BEEF-vdW on rev-vdW-DF2 geometries predicts that an ordered monolayer of the amine C8H19N (R-NH2 → RNH2*, R = octyl) on clean NiAl(110) (molecular coverage 4.33 nm⁻², 1 per periodic cell) (remark: not checked against measurements) has a ΔE_rxn per molecule (vs uncoated surface + gas, negative if favourable) of -1.06 eV and a work function Φ of the uncoated substrate of 4.93 eV.
RPBE//rev-vdW-DF2 predicts that the elementary step CH3NH* → CH3* + NH* over Al/Cu-terminated CuAl2(101) (θ phase) has an energy barrier for the surface reaction from the adsorbed initial state of 2.09 eV.
HSE06 gives the F–vacancy complex (F_O–V_O) in hexagonal lanthanum(III) oxide (ground-state structure at each charge state q) (remark: the spin is unsure; the supercell may bias an open shell's anisotropy; not checked against measurements) a hydrostatic strain-induced shift in formation energy for charge state q = -2 at ΔV/V = -1.5%, with EF at the valence band maximum of 100 meV, a hydrostatic strain-induced shift in formation energy for charge state q = -2 at ΔV/V = +1.5%, with EF at the valence band maximum of -118 meV, a strain-induced shift in formation energy under -2% in-plane biaxial strain on (001), q = -2, EF = E_VBM of 231 meV, a strain-induced shift in formation energy under +2% in-plane biaxial strain on (001), q = -2, EF = E_VBM of -503 meV, a change in defect formation energy at -1% strain under uniaxial stress along [100] for charge state -2, most favorable orientation, Fermi level at the VBM of -49 meV and a change in defect formation energy at +1% strain under uniaxial stress along [100] for charge state -2, most favorable orientation, Fermi level at the VBM of -66 meV.
PBEsol gives randomly placed interstitial C atoms in dinickel silicide [Pnma] (6.2 for every 100 atomic sites of the perfect crystal) a typical dNN(C–C) of 4.31 Å, a typical separation of C from its nearest Si neighbour of 1.84 Å, a typical separation of C from its nearest Ni neighbour of 1.92 Å, a typical dNN(Si–Si) of 3.03 Å, a typical separation of Si from its nearest Ni neighbour of 2.28 Å and a typical dNN(Ni–Ni) of 2.53 Å.